interstitial O near the interface of Al2O3 on cation-terminated In0.5Ga0.5As(001), 0.7 Å into the In0.5Ga0.5As from interface 2, the lower cation-terminated (001) face of In0.5Ga0.5As against Al2O3, bonded to 1 Al + 1 Ga + 1 In at charge 0, bonded to 1 Al + 1 Ga at charge -2
functional: HSE06
remark: one site in one model; a metastable level; the defect moves or rebonds away from this site; not converged with the cell's size; this method missed its lab check
E(-1/-2) − E_V, with E_V of In0.5Ga0.5As: 0.24 eV
(-1/-2) charge transition level below the CBM of In0.5Ga0.5As: 0.28 eV
E(-1/-2) − E_V, with E_V of amorphous Al2O3: 2.21 eV
E_CBM(a-Al2O3) − ε(-1/-2): 3.23 eV